DFT results

| Compound | Symmetry | System | Method | Calculated widest gap near the Fermi level [eV] | Calculated gap between filled and empty levels [eV] |
|---|---|---|---|---|---|
| LiH3N3C3O3Cl | #160 | neutral missing O atom (VO), cell size N_atoms = 28 | PBEsol | 3.254 | 3.254 |